r²SCAN gives the monoclinic In5NP2As2(010) surface (Cm, #8) (4.1 Å thick) a surface energy of 0.51 J/m2. TM gives the orthorhombic Bi2S2Se(010) surface (Immm, #71) (8.3 Å thick) an ionization potential (IP) of 5.29 eV. HSE06 gives V_Ga^0 (site 3 of 5) in monoclinic Ga5N2P2Sb (Cm, #8) (30-atom simulation cell, with respect to the elemental phases) (remark: doubtful: it includes the strain energy of another functional's geometry) an E_form of 2.93 eV. MACE-MPA-0 (machine-learned potential) gives V_Ti^0 (site 2 of 3) in monoclinic NbTi5O12 (C2/m, #12) (36-atom simulation cell, with respect to the elemental phases) an E_form of 8.29 eV.